1. Y3AlC (Pm-3m), r2SCAN structure: r2SCAN meta-GGA (remark: its Fermi surface is small, so slight doping could change this greatly) ρ₀λ product (constant mean free path approximation) 219 ×10⁻¹⁶ Ω m²
2. tetragonal SnO2 (P42/mnm) with 6.25% of the Sn atoms replaced by Bi (1.7×10²¹ cm⁻³), periodically doped with neutral impurities, r2SCAN cell parameters from before doping, excluding SOC: LAK on r2SCAN geometries (remark: not checked against measurements; its carriers are neither clearly free nor bound) net magnetisation per impurity atom 0.98 μ_B, local magnetization on Bi 0.29 μ_B, spin magnetic moment on the atoms coordinating Bi 0.61 μ_B
3. gaseous ZnCl(NC4H8), NC4H8: pyrrolidino: PBE0-D3(BJ) d(Zn-Cl), centre to ligand 2.074 Å, d(Zn-N), centre to ligand 1.791 Å, q(Zn) of the central atom, IAO 1.33 e, QTAIM charge on the central Zn 1.08 e
4. oxygen vacancy, low-density amorphous InGaZnO4, 4.75 g/cc, site-averaged: HSE06 (relaxed in HSE06) + transition-state theory with r2SCAN prefactors (remark: a learned potential made the glass; not checked against measurements) log10 of the vacancy hop rate (s⁻¹), lowest-barrier hop, charge state +2, 100 °C 3.4, log10 of the vacancy hop rate (s⁻¹), lowest-barrier hop, charge state +2, 250 °C 6.1, log10 of the vacancy hop rate (s⁻¹), lowest-barrier hop, charge state +2, 400 °C 7.7